Calculated properties

Q: What does DFT (r2SCAN) give for K2Au5P2 [R-3m]?
A: The total magnetic moment per atom is 0.00 Bohr magnetons per atom.

Q: What does hybrid DFT (HSE06) give for WSn2MgO6 [R3m, No. 160]?
A: The total magnetic moment per atom is 0.00 Bohr magnetons per atom.

Task: estimate the r²SCAN+rVV10 result for Ge6Si [R-3, No. 148].
Answer: total magnetic moment per atom 0.00 Bohr magnetons per atom

Task: estimate the DFT (r2SCAN) result for PtThSb [P-6m2, No. 187].
Answer: total magnetic moment per atom 0.00 Bohr magnetons per atom

Q: What does DFT (LDA) give for Zn2VN3 [Cmc21]?
A: The total magnetic moment per atom is 0.00 Bohr magnetons per atom.

Task: estimate the DFT (r2SCAN) result for Co5Mg2SiB2 [P4/mbm, No. 127].
Answer: total magnetic moment per atom 0.00 Bohr magnetons per atom

Task: estimate the DFT (r2SCAN) result for Ba3Rh(CN)3 [P63/m].
Answer: total magnetic moment per atom 0.00 Bohr magnetons per atom

Task: estimate the r²SCAN+rVV10 result for CdNaAs [Pnma, No. 62].
Answer: total magnetic moment per atom 0.00 Bohr magnetons per atom

Q: What does DFT (r2SCAN) give for Ag2Sr3Ge2Te [P63/mmc, No. 194]?
A: The total magnetic moment per atom is 0.00 Bohr magnetons per atom.

Q: What does DFT-PBEsol give for Ti2B3 [Cmcm]?
A: The total magnetic moment per atom is 0.00 Bohr magnetons per atom.

Q: What does DFT (r2SCAN) give for MgBa3GeN4 [Pnna, No. 52]?
A: The total magnetic moment per atom is 0.00 Bohr magnetons per atom.

Task: estimate the r²SCAN+rVV10 result for InCsSbBr7 [Cm, No. 8].
Answer: total magnetic moment per atom 0.00 Bohr magnetons per atom

Q: What does hybrid DFT (HSE06) give for Be4ZnS5 [I-4, No. 82]?
A: The total magnetic moment per atom is 0.00 Bohr magnetons per atom.

Task: estimate the DFT (r2SCAN) result for LiSb2 [P4/mbm, No. 127].
Answer: total magnetic moment per atom 0.00 Bohr magnetons per atom

Q: What does DFT (r2SCAN) give for LaLi3Sb2 [P-3m1, No. 164]?
A: The total magnetic moment per atom is 0.00 Bohr magnetons per atom.

Q: What does r²SCAN+rVV10 give for TlSbO2 [C2/c, No. 15]?
A: The total magnetic moment per atom is 0.00 Bohr magnetons per atom.

Q: What does DFT (r2SCAN) give for Rh3V [Pm-3m, No. 221]?
A: The total magnetic moment per atom is 0.00 Bohr magnetons per atom.

Task: estimate the r²SCAN+rVV10 result for RuSeS [P213, No. 198].
Answer: total magnetic moment per atom 0.00 Bohr magnetons per atom

Q: What does DFT (r2SCAN) give for MoVKO6 [Cm, No. 8]?
A: The total magnetic moment per atom is 0.00 Bohr magnetons per atom.

Q: What does r²SCAN+rVV10 give for PdCa2 [I4/mmm, No. 139]?
A: The total magnetic moment per atom is 0.00 Bohr magnetons per atom.

Task: estimate the r²SCAN+rVV10 result for AlNi2Te2 [R-3m, No. 166].
Answer: total magnetic moment per atom 0.00 Bohr magnetons per atom

Q: What does DFT (r2SCAN) give for PtCu2Zn [P4/mmm]?
A: The total magnetic moment per atom is 0.00 Bohr magnetons per atom.

Task: estimate the DFT (r2SCAN) result for K3CuMo2O8 [C2].
Answer: total magnetic moment per atom 0.00 Bohr magnetons per atom

Q: What does DFT (r2SCAN) give for LiB2C2 [P-3m1, No. 164]?
A: The total magnetic moment per atom is 0.00 Bohr magnetons per atom.